First-principles data

PET-OMat-S (machine-learned potential) gives a two-dimensional (2D) nanosheet of ordered In0.5Ga0.5S (remark: doubtful: the cell and its end members may not have kept one structure) a mixing enthalpy ΔH_mix with respect to InS and GaS in the same 2D structure of 9.769 meV/atom. PET-MAD-S 1.6+D3(BJ) (machine-learned potential) predicts that a sheet of In2GaS3 (remark: doubtful: the cell and its end members may not have kept one structure) has a mixing enthalpy ΔH_mix with respect to InS and GaS in the same 2D structure of 7.388 meV/atom.